Simulation summary

β-Si3N4, Fe_i, total spin moment of 2 μB in the 0 charge state and 3 μB in the -1 charge state, with a metastable structure in the -1 charge state | DD-r2SCAN | (0/-) level relative to the valence band maximum: 5.71 eV | (0/-) level's depth below the conduction band minimum: 1.24 eV
O interstitial in amorphous In-Ga-Zn-O (In:Ga:Zn = 2:1:3), at a site where it rests at charge 0 as a peroxide ion, with O bonded to Zn at 1.95 Å, Zn at 2.13 Å, In at 2.24 Å, and O bonded to Zn at 2.02 Å, Ga at 2.16 Å, Zn at 2.47 Å, Fermi level at the conduction band minimum, against ½O2 | r²SCAN (remark: a learned potential made the glass; not checked against measurements, and a related check on crystals missed; one site in one model; includes a lasting rearrangement of the glass) | E_form, charge state -2: -0.23 eV
Si-terminated MnP-type RhSi(011) with one Si atom replaced by Al at a depth of 1.4 Å, cell edges b₀ < a₀ < c₀ | rev-vdW-DF2 | perpendicular height of aluminum measured from the outermost atoms of the clean surface: -1.43 Å | shift of Al from its lattice site: 0.06 Å | shortest Al–Rh distance: 2.44 Å | shortest Al–Si distance: 2.56 Å | Bader charge of the aluminum atom: 1.85 e | maximum host-atom displacement Δr_max: 0.10 Å
α-cristobalite SiO2(101) surface with 4.9 Cl atoms per nm², reaction BuSH → SBu* + H* (by S-H scission, opening one of the surface's Si-O bonds; BuSH = butanethiol), supercell area of 1.63 nm² | HSE06-D3(BJ)//r2SCAN+rVV10 (remark: r2SCAN+rVV10 missed its lab check on barriers; a lower path may exist) | energy barrier with respect to the adsorbed state: 2.07 eV | apparent activation energy relative to the separated reactants: 1.59 eV
LaPt2B2C in I4/mmm, r2SCAN structure | r2SCAN + Boltzmann transport with a constant relaxation time (remark: this method missed its lab check on Hall coefficients for a constant mean free path) | ordinary Hall coefficient R_0 at 295 K in a weak field parallel to a (negative for electron-like carriers): -1.01 ×10⁻¹⁰ m³/C | low-field ordinary Hall coefficient R_H at 295 K for B ∥ c: -2.46 ×10⁻¹⁰ m³/C | directionally averaged low-field Hall coefficient R_0 at T = 295 K: -1.50 ×10⁻¹⁰ m³/C
polar orthorhombic (Pca21) Hf0.5Zr0.5O2 with Mg on 3.12% of the cation sites and compensating vacancies on 1.56% of the O sites, (001) thin film under -3% biaxial strain, one quasirandom Zr16Hf15MgO63 supercell | r2SCAN+rVV10 (remark: not checked against measurements) | mean static dielectric constant at fixed strain: 21.4 | ε_zz^S (static, z along the film normal): 24.7 | mean optical dielectric constant: 4.85 | low-frequency dielectric constant along [100], the long axis, at constant strain: 18.2 | static dielectric constant along b at fixed strain: 21.3 | low-frequency dielectric constant along [001], the polar axis, at constant strain: 24.7
monoclinic ZrO2 in P21/c, #14, N_i | r²SCAN (remark: the spin is unsure; a lower state may be missing; the guest may have taken a host atom's site) | number of unpaired electrons in the -3 charge state: 0.0
a-In–Ga–Zn–O with cation ratio In:Ga:Zn = 1:1:4, O atom (bonded to 1 In and 3 Zn; 3.15 Å from the defect) at an O vacancy holding one H (charge -1; as H on metal; the missing O was bonded to 4 Zn; nearest metals Zn at 1.9 Å, Zn at 2.1 Å, Zn at 2.1 Å, Zn at 2.8 Å and Zn at 3.0 Å) | LAK on r2SCAN geometries (remark: such values missed their lab check; a learned potential made the glass; it may ionize in a larger cell; metals trap two of the electrons, and in HSE06 such forms are almost never as stable as charge +1; the sign means little, as η is near 1) | ¹⁷O QCC (C_Q): -3.41 MHz
amorphous InGaZnO4 of low density (5.53 g/cm³), O atom (neighbours Ga at 1.78 Å (which has 4 O), In at 1.98 Å (4 O); 3.89 Å from the defect) at an O vacancy (charge +2; the missing O was bonded to 3 In and 1 Zn; nearest metals In at 2.2 Å, In at 2.4 Å, In at 2.8 Å, In at 3.3 Å and Zn at 3.5 Å) | LAK ΔSCF on r2SCAN geometries (remark: not checked against measurements; a learned potential made the glass; includes a lasting rearrangement of the glass; without the cell's charged background, about 0.2 eV higher per unit of positive charge) | O 1s XPS binding energy shift vs. the mean over O atoms in the defect-free film: -0.72 eV
the reaction cyclo[C(CH2CH3)(SiCl3)CHCHCHCH]* → (EtCp)* + SiCl3* on Ni/Si-terminated NiSi(010) (axes b < a < c) | optB88-vdW//rev-vdW-DF2 (remark: the same calculation in rev-vdW-DF2 missed its lab check; the barrier may be too low, as DFT didn't follow the whole path) | barrier height from the adsorbed reactant to the transition state: 1.78 eV | E_TS relative to the gas-phase reactant: -0.33 eV
gaseous Y(SMe)3⁺, doublet, cation of: tris(methanethiolato)yttrium | ωB97X-D3(BJ) | stockholder (Hirshfeld) charge on Y: 0.76 e | least positive Hirshfeld charge on one methanethiolato ligand: -0.05 e | most positive Hirshfeld charge on one methanethiolato ligand: 0.15 e | Hirshfeld spin population on the Y atom: 0.01 | lowest Hirshfeld spin population on one methanethiolato ligand: 0.00 | highest Hirshfeld spin population on one methanethiolato ligand: 0.52
interstitial O2 molecule in a-InGaO with In:Ga = 1:1, relative to O2 gas with E_F at the conduction band minimum, for a void-adjacent site whose q = 0 configuration is triplet O2 with neither O metal-bound | HSE06 (relaxed in HSE06) (remark: a learned potential made the glass; not checked against measurements, and a related check on crystals missed; without dispersion; one site in one model) | E_form, charge state 0: 1.78 eV | E_form, charge state -1: 0.84 eV | E_form, charge state -2: 0.13 eV
a-In–Ga–Zn–O with cation ratio In:Ga:Zn = 3:1:2, O atom (bonded to 1 In, 1 Ga and 1 Zn; 3.96 Å from the defect) at interstitial H (charge +1; as a hydroxyl; nearest metals Ga at 2.7 Å, In at 2.8 Å, In at 2.8 Å, In at 2.8 Å and Zn at 2.9 Å) | HSE06 on r2SCAN geometries (remark: such values missed their lab check; a learned potential made the glass; includes a lasting rearrangement of the glass) | ¹⁷O QCC (C_Q): 2.76 MHz
a free-standing (112) film of 8 cation layers cut from tetragonal (P42/nmc) Hf0.5Zr0.5O2, indexed on a 3.6 × 3.6 × 5.2 Å cell, Hf and Zr in alternate planes, with 3 × (O added as a peroxide) on each face per 37 Å² cell | r2SCAN+rVV10 (remark: not checked against measurements; it may have no barrier to the lower form; only metastable) | surface energy γ (mean of both faces, relative to the crystal and free O2 at 0 K): 2.28 J m⁻² | E_form from bulk monoclinic P21/c and free molecular O2 at 0 K: 747.3 meV per cation | E − E_min (E_min: lowest energy found for this film): 4 meV per cation | absolute vacuum-level difference between the two surfaces: 0.25 eV
GaP, O_P, most stable geometry for each charge state | HSE (remark: not checked against measurements) | P_min (q = -1, E_F at VBM), lowest principal value of the elastic dipole tensor P_ij (P > 0 for expansion): -15.3 eV | middle of the three eigenvalues of the elastic dipole P, charge state q = -1, Fermi level pinned at the VBM, P > 0 for expansion: -11.0 eV | highest elastic dipole principal value for the defect with charge -1, Fermi level at the top of the valence band (expansion positive): 0.6 eV
HF-induced Ge-H cleavage in Ge(GeH3)3-H (Ge cluster model, aqueous), 3 additional explicit water molecules, 1 M etchant, direct pathway without adduct formation | ωB97M-V/SMD//B3LYP-D4 (remark: this method missed its lab check) | electronic energy change on forming the reactant complex from the isolated reactants: -24.6 kJ/mol | electronic energy of the transition state relative to the separated reactants (Ge-F forms, Ge-H breaks and H transfer): 108.1 kJ/mol | ΔE_el(separated reactants → product complex): -8.7 kJ/mol